RuCl₃ adsorbed on Ru/Si-terminated CsCl-type RuSi(110) precovered with 14.4 Si per nm², simulation cell of 0.97 nm² in the surface plane by rev-vdW-DF2 (remark: the surface itself rearranges; the layer rearranges into a higher form than its reference, and a lower one may exist; an adsorbed state may be short-lived) => d(Ru_ads–Si_surf), shortest 2.29 Å, d(Cl_ads–Si_surf), shortest 2.23 Å, longest Ru-Cl bond length in the adsorbate 2.62 Å
*BH$_2$N(C(CH$_3$)(NCH$_3$))(CH$_3$) → *BHN(C(CH$_3$)(NCH$_3$))(CH$_3$) + *H over Cu(111) by harmonic transition-state theory on optB88-vdW//rev-vdW-DF2 (remark: the same calculation in rev-vdW-DF2 missed its lab check on barriers; a lower, chelated state may have been missed) => lg(k$_{fwd}$/s⁻¹) at 200 °C 5.9, lg(k$_{fwd}$/s⁻¹) at 300 °C 7.3, lg(k$_{fwd}$/s⁻¹) at 400 °C 8.2
β-Si$_3$N$_4$(0001) with NH$_2$ and NH coverages of 6.0 and 6.0 nm⁻², band of the Si-N stretch of NH2 bonded to Si (mixed with the motion of the slab's own bonds; 9 modes per cell), 1.5 nm² cell by DFT (PBEsol) (remark: such values missed their lab check in r2SCAN+rVV10) => intensity-weighted centroid of the harmonic frequencies 812 1/cm
cubic BAs (F-43m), Zr migration by the interstitial mechanism, path: the lowest for long-range travel, charge 0 by HSE06 hybrid DFT (remark: not checked against measurements) => lowest eigenvalue of the saddle-point elastic dipole tensor relative to the orientation-averaged ground state (positive for lattice expansion) -2.9 eV, ΔP$_2$ (ΔP$_1$ ≤ ΔP$_2$ ≤ ΔP$_3$), principal values of the saddle-point elastic dipole minus the orientation-averaged ground-state dipole, positive = expansive 4.5 eV, largest eigenvalue of ΔP$_{ij}$ = P$_{ij}$(saddle) − ⟨P$_{ij}$(ground state)⟩ averaged over orientations (positive for lattice expansion) 21.3 eV
ferroelectric LiTaO3 (R3c), Ag on Li's site, with the pure elements as reservoirs by rev-vdW-DF2 with HSE06 band edges (remark: not checked against measurements) => energy of defect formation with the Fermi level at the gap centre 4.35 eV, most stable charge state with the Fermi level at midgap 0.00 e
reaction HfF4(g) → HfF4(s) by optB88-vdW//rev-vdW-DF2 (remark: this method missed its lab check, putting depositions too far uphill) => reaction energy without zero-point or thermal corrections -2.29 eV, Gibbs reaction energy at 200 °C, all gases at 1 bar each -1.21 eV, Gibbs reaction energy at 300 °C, all gases at 1 bar each -1.00 eV, Gibbs reaction energy at 400 °C, all gases at 1 bar each -0.80 eV
gas-phase dissociation Y(NHMe)3⁺ → Y(NHMe)2⁺ + NHMe by ωB97M-V//ωB97X-D3(BJ) (remark: not checked against measurements) => energy change on dissociation at 0 K 1.74 eV
antiparallel MgCl$_2$/PtSe$_2$ heterobilayer with AbC BaC stacking (MgCl$_2$ on top), sites lettered from the bottom, anions in capitals, strained to a common lattice by HSE06-D3(BJ) on r²SCAN+rVV10 geometries (remark: not checked against measurements; sensitive to the layer spacing, which this method didn't relax) => stacking energy with respect to AbC AcB -0.28 meV per unit cell
amorphous 10:1:1 indium-gallium-zinc oxide, O atom (bonded to 3 In; 3.83 Å from the defect) at interstitial H (charge -1; as a hydroxyl; nearest metals Ga at 2.7 Å, Zn at 2.7 Å, In at 2.8 Å, In at 3.0 Å and In at 3.2 Å) by r2SCAN meta-GGA (remark: such values missed their lab check; a learned potential made the glass; it may ionize in a larger cell; metals trap two of the electrons, and in HSE06 such forms are almost never as stable as charge +1; includes a lasting rearrangement of the glass; the sign means little, as η is near 1) => oxygen-17 quadrupolar coupling C_Q -4.80 MHz, quadrupole asymmetry parameter η 0.98
otherwise H-terminated Si(001)-2×1, band of the antisymmetric Ge-H stretch of GeH3 bonded to Ge (2 modes per cell) at the reacting site after the step Ge2H6(g) → Ge2H5* + H* (at the two atoms of one dimer (bare Si and bare Ge)), 2.4 nm² cell by rev-vdW-DF2 (remark: not checked against measurements; the product may have lower forms) => infrared intensity I$_⊥$ (per cell, field perpendicular to the surface plane) 72 km/mol
amorphous InGaZnO4 of low density (4.75 g/cm³), In atom (bonded to 4 O; 2.52 Å from the defect) at two interstitial H from a split H2 (charge 0; as one H on metal and a hydroxyl; the metals nearest to either H are Zn at 1.9 Å, In at 1.9 Å, Ga at 2.4 Å, In at 2.5 Å and Zn at 3.2 Å) by LAK on r²SCAN geometries (remark: such values missed their lab check, which had only other elements; a learned potential made the glass; the sign means little, as η is near 1) => ¹¹⁵In quadrupole coupling C_Q (eQV_zz/h) -320 MHz
amorphous Ga-Zn oxide (Ga:Zn = 1:5), Zn atom (bonded to 4 O; to 5 O without the defect; 2.44 Å from the defect) at an O vacancy (charge +2; the missing O was bonded to 1 Ga and 3 Zn; nearest metals Zn at 2.0 Å, Zn at 2.4 Å, Zn at 2.6 Å, Ga at 2.6 Å and Zn at 3.0 Å) by LAK on r²SCAN geometries (remark: such values missed their lab check; a learned potential made the glass) => ⁶⁷Zn quadrupolar coupling constant C_Q 29.3 MHz
wurtzite AlN (P63mc), Ti on Al's site, charge 0, spin 1/2, about Cs symmetry, nucleus: N with 3 Al at 1.87 to 1.88 Å and 1 Ti at 2.06 Å, 2.06 Å from the atom with the most spin by HSE06 hybrid DFT => ¹⁴N isotropic hyperfine coupling constant -3.06 MHz, axial part b of the ¹⁴N hyperfine interaction (A∥ = a$_{iso}$ + 2b) 1.17 MHz, quadrupolar coupling constant C$_Q$ for nitrogen-14 0.38 MHz, η 0.44, spin density integrated over the atom's Voronoi cell 0.026 electrons, spin-up minus spin-down s occupation in the atom's PAW sphere -0.001 electrons
gas-phase reaction Mo(CO)5 + SiH(OSiH3)3 → MoH(Si(OSiH3)3)(CO)5, second reactant: a molecular model of a hydride; surface modeled: silica by PBE0-D3(BJ)//ωB97X-D3(BJ) (remark: not checked against measurements; the bond is only partly broken in the product) => H(products) − H(reactants) at 298 K -78.2 kJ/mol
RuH$_2$(PF$_3$)$_4$* → RuH(PF$_3$)$_4$* + H* over Al-terminated RuAl(100) in the presence of 4.3 C$_2$H$_5$ per nm², 1.61 nm² cell by RPBE//rev-vdW-DF2 (remark: the program warned about an electronic state) => saddle-point energy with respect to the gaseous reactant 3.34 eV
platinum cobalt oxide (R-3m), (10-10) top surface, current along [-12-10], single crystal with fully diffuse surfaces by r²SCAN + a Boltzmann size-effect model (remark: not checked against measurements; its bulk resistivity comes from a calculation that missed its lab check) => electrical resistivity as a 5 nm thin film at 295 K 8.88 micro-ohm cm, electrical resistivity as a 10 nm thin film at 295 K 6.07 micro-ohm cm, electrical resistivity as a 20 nm thin film at 295 K 4.48 micro-ohm cm
O vacancy with added F near the interface of monoclinic HfO$_2$(001) on amorphous SiO$_2$, 2.0 Å into the amorphous SiO2 from interface 1 by HISS (remark: one site in one model; not checked against measurements) => passivation reaction energy (negative if exothermic) exchanging atoms with F2 molecules (Fermi level at mid-gap of monoclinic HfO2) -4.75 eV, passivation reaction energy (negative if exothermic) from HF, releasing 1/2 H2 (Fermi level at mid-gap of monoclinic HfO2) -1.71 eV
amorphous Ga2O3, O atom (bonded to 3 Ga; 2.86 Å from the defect) at an O vacancy (charge 0; the missing O was bonded to 3 Ga; nearest metals Ga at 1.7 Å, Ga at 1.7 Å, Ga at 2.1 Å, Ga at 3.1 Å and Ga at 3.2 Å) by LAK on r²SCAN geometries (remark: such values missed their lab check; a learned potential made the glass) => oxygen-17 quadrupolar coupling C_Q 5.36 MHz
hexagonal boron nitride, substitutional O impurity at the N site ($\mathrm{O_{N}}$), net spin 0 μB at charge +1 and 1 μB at charge 0 by DD-r²SCAN => donor level (+1/0) above E$_v$ 5.37 eV, donor level (+1/0) below E$_c$ 1.37 eV [expt.: BN (h-BN, P63/mmc): defect level below the conduction band 0.6 eV (for O, donor, O on N site); BN (hexagonal, P63/mmc): defect level below the conduction band 0.56 eV (for O, donor, O on N site, temperature-dependent resistivity)]
magnesium monoxide, substitutional Zn impurity at the Mg site ($\mathrm{Zn_{Mg}}$), net spin 1 μB at charge +1 and 0 μB at charge 0 by r2SCAN meta-GGA (remark: one charge would lose its carrier to a band; such energies were too low in their lab check) => vertical emission energy for recombination of a conduction band electron with the defect in charge state +1 5.26 eV, Franck-Condon photoionization energy for hole release from charge +1 0.43 eV
monoclinic hafnium(IV) oxide, interstitial Ni atom ($\mathrm{Ni_{i}}$), net spin 1 μB at charge -1 and 0 μB at charge -2 by DD-r²SCAN (remark: one charge is never the lowest (negative U)) => double acceptor level (-1/-2) above E$_v$ 5.69 eV, double acceptor level (-1/-2) below E$_c$ 0.89 eV
amorphous 4:1:1 indium-gallium-zinc oxide, O atom (bonded to 4 In; 3.80 Å from the defect) at interstitial H (charge -1; as H on metal; nearest metals Zn at 1.7 Å, In at 1.8 Å, Ga at 2.8 Å, In at 3.3 Å and In at 3.4 Å) by r2SCAN meta-GGA (remark: not checked against measurements; a learned potential made the glass; usually not the lowest form at this charge; without the cell's charged background, about 0.2 eV higher per unit of positive charge; with the core hole its sign may differ) => initial-state oxygen 1s core-electron binding energy minus its mean value in the film without defects -0.19 eV, O 1s binding energy shift without final-state effects, relative to the same atom in the absence of the defect 0.19 eV
Ir(111)-(2×2) with 0.25 ML of O in fcc sites, surface Ir atom (bonded to O and 9 Ir, and to Co of the adsorbate; 1.1 Å below the adsorbate-free surface's top heavy atom) beside intact adsorbed Co(CO)3(NO), coverage 0.98 per nm² by r²SCAN ΔSCF on r²SCAN+rVV10 geometries (remark: its lab check passed, but had no case like this; partly dissociated, with a bond stretched by over 18%; at best metastable, as a reacted form is lower) => Ir 4f7/2 core-level binding energy relative to E$_F$ (calibrated against one experimental peak) 60.76 eV, iridium 4f7/2 core-electron binding energy shift (ΔCEBE) from the same level in the substrate -0.05 eV, Ir 4f7/2 core-level shift excluding final-state screening, relative to the same line of the substrate -0.15 eV, ΔBE_final(Ir 4f7/2) vs. substrate peak 0.10 eV
bilayer of PtSSe (Se-Pt-S from the bottom) on PtSSe (S-Pt-Se from the bottom) midway between AbC AbC and AbC BcA stacking, sites lettered from the bottom, anions in capitals by DFT-LDA (remark: not checked against measurements) => stacking energy relative to AbC AbC 49.91 meV per unit cell, vertical distance between the nearest atomic planes of adjacent layers 3.020 Å